At the r2SCAN meta-GGA level, a (001) slab of RhPt3In (Cmcm, No. 63) (slab thickness = 5.9 Å) shows an E_vac − EF of 5.12 eV.
At the r2SCAN+SOC level, a (11-20) slab of SrMg2Pt (R3m, No. 160) (slab thickness = 13.8 Å) shows an E_vac − EF of 3.06 eV.
At the DFT-LDA level, the (110) surface of Ta2WMn (Fm-3m) (6.6 Å film) shows an E_vac − EF of 4.58 eV.
According to r2SCAN meta-GGA, a (110) film of Ir4Co5 (about 11 Å thick ({100} on the underlying cubic axes), with Ni for the outermost Co) (remark: doubtful) has an E_vac − EF of 5.10 eV.